Crystal; System; Functional; Remark; Result
amorphous Ga-Zn oxide (Ga:Zn = 1:5); Zn atom (bonded to 4 O at 1.96 to 2.06 Å) (the 2nd highest in coupling of 3 such), defect-free, quenched sample 4; HSE06 on r²SCAN geometries; "such values missed their lab check; a learned potential made the glass"; ⁶⁷Zn quadrupolar coupling constant C_Q 20.2 MHz
amorphous indium-zinc oxide (1:5 In:Zn); "Zn atom (neighbours O at 1.92, 1.95, 1.97 and 2.13 Å; nearest metal Zn at 2.94 Å; 2.45 Å from the defect) at interstitial H (charge +1; as a hydroxyl; nearest metals Zn at 2.4 Å, Zn at 2.4 Å, Zn at 2.5 Å, Zn at 2.8 Å and Zn at 2.8 Å)"; HSE06 on r²SCAN geometries; "such values missed their lab check; a learned potential made the glass"; "⁶⁷Zn quadrupolar coupling constant C_Q -21.8 MHz; EFG asymmetry parameter η 0.68"
amorphous gallium-zinc oxide (1:2 Ga:Zn); "Zn atom (neighbours O at 1.93, 1.95, 1.97 and 2.06 Å; nearest metal Zn at 2.98 Å; 2.24 Å from the defect) at an O vacancy (charge +2; the missing O was bonded to 1 Ga and 3 Zn; nearest metals Ga at 1.8 Å, Zn at 2.2 Å, Zn at 2.3 Å, Zn at 2.3 Å and Zn at 3.1 Å)"; HSE06 on r²SCAN geometries; "such values missed their lab check; a learned potential made the glass; the sign means little, as η is near 1"; "⁶⁷Zn quadrupolar coupling constant C_Q 8.3 MHz; EFG asymmetry parameter η 0.95"